{"formula": "wet-etch step in which aqueous H3PO4 breaks the In-O bond of In(OH)2(H2O)-OGa(OH)2(H2O) (cluster model of an IGZO- or ITO-type oxide of In, Ga, Zn or Sn)", "case": "alternative path (not the lowest found) with the incoming ligand adding to the metal first, 3 extra explicit waters, 1 M etchant", "xc": "ωB97M-V/SMD//B3LYP-D4", "remark": "this method missed its lab check; the metal has fewer neighbors than in many solids, so may react far more easily than its film; the metal may hold too few waters; ωB97M-V's barriers on metals are below measured ones; forms with a further bridge, which can be much lower, were left out", "Gibbs free energy barrier at 25 °C (largest rise from the reactants or any preceding minimum) [kJ mol⁻¹]": 43.6}
{"formula": "Ru2Al3", "sg": "I4/mmm", "case": "randomly placed Ru atoms on Al sites, 3.0 per 100 lattice sites, or 5% of the Al sites, begun with parallel moments, atoms at rest, averaged over directions, two spin channels in parallel", "xc": "PBEsol + Kubo-Greenwood", "remark": "over 15% unsure, as the sampled cells differ; spin mixing could raise it; relaxed without spin", "residual (zero-temperature) resistivity [μΩ cm]": 117, "concentration-normalised residual resistivity of the defects [μΩ cm per % of sites]": 39}
{"formula": "N on C's site with added H near the interface of nitrided SiO2 on the polar faces of 4H-SiC", "case": "6.4 Å into the 4H-SiC from interface 1, the Si face, (0001), of 4H-SiC against nitrided SiO2", "xc": "HISS", "remark": "one site in one model; its depth differs with its charge; the same calculation in HSE06 missed its lab check", "thermodynamic charge-state transition energy (+2/0) measured from the valence band top of 4H-SiC [eV]": 1.47}
{"formula": "rutile SnO2", "sg": "P42/mnm", "case": "Al on Sn's site next to Ta on Sn's site, charge +1, spin 1/2, about Cs symmetry, nucleus: O with 1 Al at 2.03 Å and 2 Sn at 2.21 to 2.25 Å, with the most spin", "xc": "r²SCAN on HSE06 geometries", "remark": "in a test radical the isotropic part was over 25% off the all-electron value", "isotropic part of the ¹⁷O hyperfine tensor [MHz]": -82.9, "anisotropic ¹⁷O hyperfine coupling constant b (A∥ = a + 2b) [MHz]": -102}
{"formula": "cubic yttrium oxide", "case": "Ru(i) diffusion, path: the lowest for long-range travel, charge +2", "xc": "DFT (PBEsol)", "remark": "a change of spin could lower the barrier; not checked against measurements", "migration barrier [eV]": 3.38, "volume of migration, defined as +∂Em/∂p [Å^3]": 2.5}
{"formula": "dinickel silicide", "sg": "Pnma", "case": "P(i) diffusion, P on the Si site with that atom kicked out in the ground state, along the fastest diffusion direction, [010], at 1 bar P2, assuming a dilute solution and no compound formation", "xc": "r²SCAN + harmonic transition-state theory", "remark": "not checked against measurements; the lowest interstitial has a host atom off its site, which may take a high barrier to reach; in the undisturbed crystal it would dissolve less, bind to vacancies more strongly and perhaps move faster; the small cell strains the saddle, raising its energy; reaching this path from the most stable site may cost more", "log₁₀ of the permeability Φ (atoms m⁻¹ s⁻¹) at 100 °C": -26.0, "log₁₀ of the permeability Φ (atoms m⁻¹ s⁻¹) at 400 °C": -6.6, "log₁₀ of the permeability Φ (atoms m⁻¹ s⁻¹) at 800 °C": 2.5}
{"formula": "In-Ga-Zn oxide (amorphous, 10:1:1 metal atomic ratio)", "case": "O atom (neighbours Ga at 1.87 Å (which has 4 O), Ga at 1.88 Å (4 O), In at 2.07 Å (4 O)), quenched structure 6, no defects, broadening of 1 eV, energy axis shifted so the ZnO peak matches experiment", "xc": "LAK with a full core hole on r²SCAN geometries", "remark": "not checked against measurements; a learned potential made the glass", "maximum cross-section σ_max of the 1st of 4 O K-edge absorption peaks [Mb]": 0.95, "O K-edge XANES peak height (absolute cross section, 2nd of 4 peaks) [Mb]": 1.00, "O K-edge XAS peak height (absolute cross section, 3rd of 4 peaks) [Mb]": 0.85, "peak absorption cross section σ_peak at the oxygen K edge (4th peak out of 4) [Mb]": 0.36}
{"formula": "AlN(10-10), with one NH2 on each top Al and one H on each top N", "case": "band of the antisymmetric N-H stretch of hydrogen-bonded NH2 bonded to Al (one mode per cell) at the reacting site before the step N-H* + N-Hf(NH2)3* → (N)2Hf(NH2)2* + NH3 (earlier: HfCl4 binds at N-H and loses Cl as HCl, then NH3 replaces the grafted group's Cl with NH2, releasing HCl (three times)), 0.9 nm² cell", "xc": "rev-vdW-DF2", "harmonic wavenumber [cm-1]": 3417}
{"formula": "SiO2 α-quartz (0001) with 9.7 Q2 silanols per nm², subsequently modified by adding 4.2 HCl per nm²", "case": "recoil ejection of HCl from the surface, kick to the intact HCl along the outward normal, no covalent anchoring, H sitting 0.93 Å lower than the highest atom, cell area 1.44 nm², 0 K", "xc": "r²SCAN+rVV10 on r²SCAN geometries", "remark": "not checked against measurements", "energy required to fully detach neutral HCl without re-optimisation of either fragment [eV]": 0.47}
{"formula": "reaction 3 WO2Cl2(g) + 4 CO(g) → W(s) + 2 WOCl3(g) + 4 CO2(g)", "xc": "RPBE//rev-vdW-DF2", "remark": "this method missed its lab check, putting depositions too far uphill", "reaction energy without zero-point or thermal corrections [eV]": -0.66, "free energy change of the reaction at 200 °C, 1 bar of each gas [eV]": 0.47, "free energy change of the reaction at 300 °C, 1 bar of each gas [eV]": 0.65, "free energy change of the reaction at 400 °C, 1 bar of each gas [eV]": 0.83}
{"formula": "amorphous In-Ga-Zn oxide (In:Ga:Zn = 1:4:1)", "case": "O atom (bonded to 1 In and 3 Ga; to 1 In and 2 Ga without the defect; 3.44 Å from the defect) at an O vacancy (charge 0; the missing O was bonded to 2 Ga; nearest metals Ga at 1.7 Å, Ga at 1.7 Å, Zn at 2.7 Å, Ga at 2.9 Å and Zn at 3.1 Å)", "xc": "LAK on r²SCAN geometries", "remark": "such values missed their lab check; a learned potential made the glass", "¹⁷O quadrupolar coupling constant C_Q [MHz]": 2.18}
{"formula": "hydroxylated monoclinic HfO2(-111), with 2.3 terminal OH and 2.3 bridging OH per nm²", "case": "recoil ejection of OH from the surface, kick along the outward normal to the group OH as a whole, which has 2 O-Hf bonds to the surface and whose O lies 1.22 Å below the highest atom, 1.31 nm² cell at 0 K", "xc": "r²SCAN molecular dynamics", "remark": "not checked against measurements; the threshold for a recoil of one of its atoms alone could be quite different", "recoil energy threshold [eV]": 7.78, "Eth(recoil)/E_removal(frozen atoms)": 1.15}
{"formula": "In-site Mg with added H close to the a-Al2O3/a-In3GaZn2O8 interface", "case": "2.4 Å into the a-In3GaZn2O8 from interface 1", "xc": "HSE06 hybrid DFT", "remark": "one site in one model; a metastable level; the glass itself may hold the carrier; involves a charge at which the stack's own anions bond to each other; this method missed its lab check", "thermodynamic transition level ε(+2/+1) relative to the valence band maximum of amorphous In3GaZn2O8 [eV]": 1.85}
{"formula": "hexagonal La2O3", "sg": "P-3m1", "case": "Hf on La's site next to Y on La's site, charge +1, on the O site with 4 La at 2.37 to 2.45 Å, atom: Hf with 6 O at 2.10 to 2.17 Å, part of the defect", "xc": "r²SCAN ΔSCF", "remark": "such values missed their lab check, which had only other elements; the frozen core may make Hf's shifts 10 to 20% too large", "Hf 4f core-level shift with respect to Hf_La in the +1 charge state [eV]": -0.03, "initial-state contribution to the Hf 4f core-level shift relative to substitutional Hf on the La site in charge state +1 [eV]": -0.04, "Hf 4f XPS shift due to final-state effects (referenced to hafnium substituting for lanthanum in the +1 charge state) [eV]": 0.01}
{"formula": "SiO2/Si(001) stack", "case": "Si atom (bonded to 4 Si at 2.35 to 2.54 Å; 4.2 Å from the defect's centre; 6.6 Å into the Si from the other interface) at interstitial H (charge -1; 8.9 Å into the Si from the interface) in a stack", "xc": "PBEsol ΔSCF on HSE06 geometries", "remark": "atoms' shifts narrowly missed their lab check; one small model of the interface; the frozen core made Si's shifts 12% too large in test molecules", "Si 2p BE shift (zero at the mean line inside defect-free Si) [eV]": -0.65, "silicon 2p chemical shift excluding final-state screening, referred to the average photoemission line inside the Si without the defect [eV]": -0.56, "ΔBE(Si 2p), final-state term, w.r.t. mean line inside defect-free Si [eV]": -0.09}
{"formula": "Os2Al3", "sg": "I4/mmm", "case": "free-standing 0.67 nm thick (101) film, 11 atomic layers, both faces Al-terminated and cut 0.59 Å above the next Al layer, 300 K, current along [1-1-1]", "xc": "PBEsol on rescaled r²SCAN geometries", "remark": "not checked against measurements", "ballistic Landauer conductance per width [G₀/nm]": 3.89, "specific ballistic conductance Gb/A [×10¹⁵ S/m²]": 0.452, "ballistic conductance per unit area relative to bulk": 1.46, "σ/σ_bulk in the constant relaxation time approximation with τ = τ_bulk": 1.35}
{"formula": "α-AlF3(11-20)", "case": "ligand transfer F* + B(CH3)3 → CH3* + BF(CH3)2, which hands CH3 to a top Al atom (originally bonded to 5 F), 1.39 nm² cell", "xc": "transition-state theory on rev-vdW-DF2//r²SCAN+rVV10", "remark": "r2SCAN+rVV10 missed its lab check on barriers; the products lie above the transition state", "base-10 logarithm of the forward rate per unoccupied site in s⁻¹, from the gas at 1 Torr, 150 °C": 0.5, "base-10 logarithm of the forward rate per unoccupied site in s⁻¹, from the gas at 1 Torr, 250 °C": 0.4, "base-10 logarithm of the forward rate per unoccupied site in s⁻¹, from the gas at 1 Torr, 350 °C": 0.3, "log10 of the kinetic constant in s⁻¹ for the adsorbed molecule passing over the barrier at 150 °C": 9.7, "log10 of the kinetic constant in s⁻¹ for the adsorbed molecule passing over the barrier at 250 °C": 10.6, "log10 of the kinetic constant in s⁻¹ for the adsorbed molecule passing over the barrier at 350 °C": 11.2}
{"formula": "reaction Rh(C2H4)2(acac)* → Rh(C2H4)2* + acac* on Rh(111) precovered with 5.7 NH per nm²", "case": "1.57 nm² cell, acac: acetylacetonate", "xc": "r²SCAN+rVV10//rev-vdW-DF2", "remark": "the same calculation in rev-vdW-DF2 missed its lab check on clean surfaces' barriers; the barrier may be far too high, as the path may not begin at the reactant's lowest pose; the slab's lower magnetic state isn't used", "energy barrier for the surface reaction from the adsorbed initial state [eV]": 0.61}
{"formula": "IGZO", "sg": "P2/m", "case": "Zn-vacancy pair (ZnGa–VO), Ga and Zn ordered in rows, charge 0, spin 1/2, on the O site with 2 Ga and 2 Zn at a mean 1.99 Å, about Cs symmetry, nucleus: Zn with 4 O at 1.97 to 2.21 Å, with the most spin, mean of 2 alike", "xc": "DD-PBE0 on HSE06 geometries", "remark": "this charge is never the stable one; the isotropic part lacks core polarization", "a_iso(⁶⁷Zn) [MHz]": 178, "⁶⁷Zn dipolar hyperfine coupling T (A∥ = a_iso + 2T) [MHz]": 6.64}
{"formula": "gaseous SiMeCl2", "case": "name: dichloro(methyl)silicon", "xc": "binary-encounter-Bethe (BEB) theory on G0W0 levels//ωB97X-D3(BJ)", "remark": "not checked against measurements", "total electron-impact ionization cross section at 70 eV [Å²]": 13.2, "total electron-impact ionization cross section at 100 eV [Å²]": 12.5, "total electron-impact ionization cross section at 200 eV [Å²]": 9.54, "total electron-impact ionization cross section at 500 eV [Å²]": 5.41, "total electron-impact ionization cross section at 1000 eV [Å²]": 3.23}
{"formula": "gaseous Ta(NtBu)(NEtMe)", "case": "name: (tert-butylimido)(ethylmethylamido)tantalum", "xc": "binary-encounter-Bethe (BEB) theory on Hartree-Fock orbitals with an ωB97M-V threshold", "remark": "not checked against measurements", "ionization rate constant Kiz for Maxwellian electrons at Te = 2 eV [m³/s]": 2.7e-15, "ionization rate constant Kiz for Maxwellian electrons at Te = 3 eV [m³/s]": 1.2e-14, "ionization rate constant Kiz for Maxwellian electrons at Te = 5 eV [m³/s]": 5.3e-14}
{"formula": "diamond cubic Si", "sg": "Fd-3m", "case": "Au on Si's site next to interstitial vanadium (V, which isn't a vacancy), charge 0, spin 1, about C3v symmetry, nucleus: V with 9 Si at 2.46 to 2.75 Å and 1 Au at 2.58 Å, part of the defect and with the most spin", "xc": "r²SCAN on HSE06 geometries", "∫(ρ↑ − ρ↓) dV over the atom's Voronoi cell [electrons]": 2.089}
{"formula": "5L WSe2 (AbA/BaB/AcA/CaC/AcA)", "case": "anion positions in capital letters, lowest atomic plane first", "xc": "optB86b-vdW", "remark": "not checked against measurements; sensitive to the choice of valence shells", "binding energy per interface between layers [meV/Å²]": 25.28}
{"formula": "clean c-TaN(100) with a distorted structure", "case": "surface Ta atom (bonded to 5 N, and to F of the adsorbate; 0.5 Å below the adsorbate-free surface's top heavy atom) beside reacted CF3 (split into CF2 (on Ta) and F (on Ta)), 0.65 nm⁻² coverage", "xc": "r²SCAN ΔSCF on r²SCAN+rVV10 geometries", "remark": "its lab check passed, but had no case like this; the thin slab distorts; the surface is metastable, as it has a lower form; the slab is probably too thin, so it may be 0.4 eV off; its calibration, in a metal, may not carry over; other products may be lower", "Ta 4f7/2 binding energy (referenced to the Fermi level, calibrated to one measured line) [eV]": 24.35}